When Ca5Y3Mn3Ti5O24 (space group P1) is calculated with r²SCAN (remark: the magnetic order is undecided), the magnetic moment is 0.3 μB/atom.
We ran r2SCAN+U on Ba₃Mn₂RuO₉ (space group C2/m) and found that its magnetic moment is 0.0 μB/atom.
When Bi₂OSe₂ (space group P4/nmm) is calculated with r2SCAN+rVV10, the magnetic moment is 0.0 μB/atom.
When YPd₄Al₈ (space group I4/mmm) is calculated with BEEF-vdW, the magnetic moment is 0.0 μB/atom.
When Fe6AlGe (space group R-3m) is calculated with r²SCAN, the magnetic moment is 1.8 μB/atom.
When Mg₂Al₂SiO₅(OH)₄ (space group P2₁) is calculated with r2SCAN+rVV10, the magnetic moment is 0.0 μB/atom.
We ran r2SCAN+U on LiTiVO₄ (space group P4₃22) and found that its magnetic moment is 0.0 μB/atom.
We ran r²SCAN on Ca₃Ge (space group Pm-3m) and found that its magnetic moment is 0.0 μB/atom.
When AlPSe₂S₂ (space group P222) is calculated with HSE06, the magnetic moment is 0.0 μB/atom.
When La₂CuFeO₆ (space group P2₁/c) is calculated with r²SCAN, the magnetic moment is 0.3 μB/atom.
When NbNi₁₂Sb₃ (space group P4/mmm) is calculated with r²SCAN (remark: the magnetic order is undecided), the magnetic moment is 0.0 μB/atom.
We ran r²SCAN on Cs₂Ba(SeO₃)₂ (space group R-3m) and found that its magnetic moment is 0.0 μB/atom.
We ran r²SCAN on Ag₂HgTeBr₂ (space group Cmc2₁) and found that its magnetic moment is 0.0 μB/atom.
We ran r2SCAN+rVV10 on Cs₂Sr₃I₈ (space group C2/m) and found that its magnetic moment is 0.0 μB/atom.
We ran r²SCAN on Ti3V2Mn3 (space group R3m) (remark: the magnetic order is undecided) and found that its magnetic moment is 0.0 μB/atom.
When Ba2InRuO6 (space group P-3m1) is calculated with r²SCAN (remark: the magnetic order is undecided), the magnetic moment is 0.0 μB/atom.